Computed values

F₇GaRbSc (Amm2) by SevenNet-l3i5 (machine-learned potential) (remark: doubtful: the cell and its end members may not have kept one structure) => ΔH_mix relative to RbSc₂F₇ (Cmmm) and RbGa₂F₇ (Cmmm) 9.743 meV/atom